First-principles data

formula	case	theory	remark	result
bare Mo(110)	reaction Hf(NMe2)4 → C8H23HfN4* + H* (by C-H scission; Hf(NMe2)4 = tetrakis(dimethylamido)hafnium) at a full inhibitor layer of ethanol (bound by EtOH → C2H5O* + ½ H2; 5.9 per nm²), 1.54 nm² cell, gas at 10 Pa	transition-state theory on r²SCAN+rVV10	not checked against measurements; an unconfirmed saddle; with estimated vibrations	Arrhenius activation energy at 250 °C, relative to the adsorbed state 1.33 eV; log10 of the prefactor of the reaction from the adsorbed state in s⁻¹ at 250 °C 9.1; log10 of the forward rate constant from the adsorbed state (s⁻¹) at 250 °C -3.7; log10(k_rev/s⁻¹) at 250 °C 4.1; log10 of the reactive sticking probability at 250 °C -17.8
amorphous MoO3 with 4.1 OH per nm² (a model of molybdenum's native oxide)	reaction OH* + H2 → H* + H2O, 1.46 nm² cell, gas at 10 Pa	transition-state theory on rev-vdW-DF2//r²SCAN+rVV10	r2SCAN+rVV10 missed its lab check on barriers; a higher saddle may lie on the way; a lower path may exist; one patch of a glass that a learned potential made	Arrhenius activation energy at 250 °C, relative to the adsorbed state 1.31 eV; log10 of the forward rate constant from the adsorbed state (s⁻¹) at 250 °C -1.6; log10(k_rev/s⁻¹) at 250 °C 12.9; log10 of the reactive sticking probability at 250 °C -17.5
amorphous HfO2 surface bearing 6.7 OH groups per nm²	reaction O-H* + Hf(MeCp)2Me(OMe) → O-Hf(MeCp)2(OMe)* + CH4 (Hf(MeCp)2Me(OMe) = methoxo(methyl)bis(methylcyclopentadienyl)hafnium) at a full inhibitor layer of acetylacetone (enol) (bound by Hacac + OH* → C5H7O2* + H2O; 3.3 per nm²), less one molecule per cell,, A = 1.19 nm², P = 10 Pa	transition-state theory on ωB97M-V//r²SCAN+rVV10	not checked against measurements; an unconfirmed saddle; one patch of a glass that a learned potential made; with estimated vibrations	Arrhenius activation energy at 250 °C, relative to the adsorbed state 2.08 eV; log10 of the forward rate constant from the adsorbed state (s⁻¹) at 250 °C -9.9; log10(k_rev/s⁻¹) at 250 °C -8.4; log10 of the reactive sticking probability at 250 °C -20.3
bare (100) face of TiN	reaction [C4H7O]* + Ru(tmm)(CO)3 → [C4H7O]Ru(tmm)(CO)2* + CO (Ru(tmm)(CO)3 = tricarbonyl(trimethylenemethane)ruthenium) at a full inhibitor layer of butanal (bound by butanal → C4H7O* + ½ H2; 5.6 per nm²), less one molecule per cell,, A = 1.78 nm², P = 10 Pa	transition-state theory on rev-vdW-DF2//r²SCAN+rVV10	not checked against measurements; from a constrained structure, not a true saddle; with estimated vibrations	Arrhenius activation energy at 250 °C, relative to the adsorbed state 2.35 eV; log10 of the forward rate constant from the adsorbed state (s⁻¹) at 250 °C -11.4; log10 of the reactive sticking probability at 250 °C -27.0
bare Cu(111) surface	reaction C4H4N* + H2O → pyrrole + OH* at a full inhibitor layer of pyrrole (bound by pyrrole → C4H4N* + ½ H2; 4.0 per nm²), A = 1.48 nm², P = 10 Pa	transition-state theory on rev-vdW-DF2//r²SCAN+rVV10	r2SCAN+rVV10 missed its lab check on layers' densities and losses; includes a rearrangement of the surface	Arrhenius activation energy at 250 °C, relative to the adsorbed state 0.13 eV; log10 of the forward rate constant from the adsorbed state (s⁻¹) at 250 °C 11.9
amorphous Si3N4 film surface with NH2 and NH site densities of 4.3 and 4.3 nm⁻², respectively	reaction [C6H4N3]* + MoO2Cl2 → Cl* + [C6H4N3]MoO2Cl at a full inhibitor layer of benzotriazole (bound by benzotriazole + NH2* → C6H4N3* + NH3; 3.4 per nm²), A = 1.16 nm², P = 10 Pa	transition-state theory on r²SCAN+rVV10	not checked against measurements; an unconfirmed saddle; its edge-sharing tetrahedra may be unusually reactive; one patch of a glass that a learned potential made; the slab has a lower form; with estimated vibrations	Arrhenius activation energy at 400 °C, relative to the adsorbed state 1.61 eV; log10 of the prefactor of the reaction from the adsorbed state in s⁻¹ at 400 °C 13.2; log10 of the forward rate constant from the adsorbed state (s⁻¹) at 400 °C 1.2; log10(k_rev/s⁻¹) at 400 °C 9.6; log10 of the reactive sticking probability at 400 °C -10.5
bare Ru(0001) surface	reaction Ru(tmm)(CO)3 → C7H5O3Ru* + H* (by C-H scission; Ru(tmm)(CO)3 = tricarbonyl(trimethylenemethane)ruthenium) at a full inhibitor layer of acetic acid (bound by AcOH → C2H3O2* + ½ H2; 7.6 per nm²), less one molecule per cell,, A = 1.57 nm², P = 10 Pa	transition-state theory on optB88-vdW//r²SCAN+rVV10	not checked against measurements; with estimated vibrations	Arrhenius activation energy at 250 °C, relative to the adsorbed state 2.18 eV; log10 of the forward rate constant from the adsorbed state (s⁻¹) at 250 °C -8.5; log10(k_rev/s⁻¹) at 250 °C 9.0; log10 of the reactive sticking probability at 250 °C -21.5
bare W(110)	reaction Hf(NMe2)4 → C8H23HfN4* + H* (by C-H scission; Hf(NMe2)4 = tetrakis(dimethylamido)hafnium) at a full inhibitor layer of benzaldehyde (bound by benzaldehyde → C7H5O* + ½ H2; 2.0 per nm²), less one molecule per cell,, 1.48 nm² cell, gas at 10 Pa	transition-state theory on r²SCAN+rVV10	not checked against measurements; with estimated vibrations	Arrhenius activation energy at 250 °C, relative to the adsorbed state 0.73 eV; log10 of the prefactor of the reaction from the adsorbed state in s⁻¹ at 250 °C 13.1; log10 of the forward rate constant from the adsorbed state (s⁻¹) at 250 °C 6.1; log10(k_rev/s⁻¹) at 250 °C -2.2; log10 of the reactive sticking probability at 250 °C 0.0